Computed values

gas-phase dissociation MoO2H2⁺ (rearranged) → MoO2H⁺ (rearranged) + H; ωB97M-V//ωB97X-D3(BJ) (remark: not checked against measurements; unsure, as CCSD(T) disagrees); dissociation energy at 0 K: 2.32 eV